r²SCAN with HSE06 band edges predicts that substitutional Fe on the vanadium site in beta-silver metavanadate in Cm, no. 8 (site at 0.42 0 0.64, multiplicity 2, Wyckoff letter a) (remark: further charges may be stable) has a (2-/-) CTL below the CBM of 0.84 eV.
r²SCAN + spin-orbit coupling gives MnPd12Zn3 in P4/mmm a magnetic anisotropy energy density of -0.019 MJ/m³ and a MAE of -0.028 meV per magnetic atom.
r²SCAN+rVV10 predicts that SnCdCu2Te2S2 in Fmm2, no. 42 has a √⟨u²⟩ per Cartesian component for Cu at 298 K of 0.143 Å, a √⟨u²⟩ per Cartesian component for Cd at 298 K of 0.136 Å, a √⟨u²⟩ per Cartesian component for Sn at 298 K of 0.107 Å, a √⟨u²⟩ per Cartesian component for Te at 298 K of 0.114 Å and a √⟨u²⟩ per Cartesian component for S at 298 K of 0.111 Å.
r²SCAN + spin-orbit coupling predicts that holes in SrMg5Bi4 in P-3m1 (remark: The undoped crystal's own electrons and holes change the coefficient by 10 μV/K or more up to 10¹⁹ per cm³ at 300 K, up to 10²⁰ at 600 K and up to 10²⁰ at 900 K, and the second set's often at heavier doping and lower temperature too. Those values, of which some even have their sign reversed, hang on the gap, and on giving electrons and holes the same relaxation time. r2SCAN usually makes a gap too narrow. HSE06 gives these bands no gap) has a Seebeck coefficient α for a doping density of 1e+18/cm³ at room temperature of -22 μV/K.